DFT results

tellurium (space group P3$_1$21), strained +3% in shear between [0001] and [1-100]; PET-OMat-S (machine-learned potential); strain energy: 2.228 meV per atom; shear component of the stress tensor: 0.710 GPa
A15 niobium-germanium (space group Pm-3n), +1.5% strain applied along the [001] axis; DFT (PBEsol) (remark: doubtful); strain energy: -0.795 meV per atom
GaAl$_3$N$_3$P (space group Cm), (010) plane strained biaxially by -1.5%; r2SCAN meta-GGA; strain energy: 5.521 meV per atom; mean in-plane normal stress in the tension-positive convention: -4.636 GPa
Cd$_5$Hg$_2$S$_6$Se (space group Imm2), -2% strain applied along the [100] axis; Stillinger-Weber (force field); strain energy: 2.922 meV per atom; uniaxial tensile stress (negative in compression): -1.843 GPa
Ca$_3$MgO$_4$ (space group Cmmm), +0.8% strain applied along the [001] axis; r2SCAN+D3(BJ); strain energy: 0.501 meV per atom; uniaxial tensile stress (negative in compression): 1.596 GPa
GaNbO4 (space group F-43m), +1.5% uniaxial strain along [110]; PET-OMat-S (machine-learned potential); strain energy: 0.926 meV per atom; uniaxial tensile stress (negative in compression): 0.763 GPa
SrCaBi4O8 (space group Cm), +2.4% biaxial strain in the (100) plane; PET-OMAD-S+D3(BJ) (machine-learned potential); strain energy: 5.394 meV per atom; mean in-plane normal stress in the tension-positive convention: 2.156 GPa
In2SnS (space group I-42d), +2.25% uniaxial strain along [110], other dimensions held; HSE06 hybrid DFT; strain energy: 4.038 meV per atom; uniaxial tensile stress (negative in compression): 1.718 GPa
FrLuSe$_2$ (space group R-3m), +1.6% biaxial strain in (10-10), no Poisson relaxation; r2SCAN meta-GGA; strain energy: 4.922 meV per atom; mean in-plane normal stress in the tension-positive convention: 1.475 GPa
Cu$_5$Ge (space group R32), +2.4% biaxial strain in (0001), no Poisson relaxation; SevenNet-0 (machine-learned potential); strain energy: 10.89 meV per atom; mean in-plane normal stress in the tension-positive convention: 5.535 GPa
BC8 silicon, (111) plane strained biaxially by +1%; LAK; strain energy: 2.424 meV per atom; mean in-plane normal stress in the tension-positive convention: 2.131 GPa
WAlO$_4$ (space group C2/m), (001) plane strained biaxially by +1%; r2SCAN meta-GGA; strain energy: 2.666 meV per atom; mean in-plane normal stress in the tension-positive convention: 4.267 GPa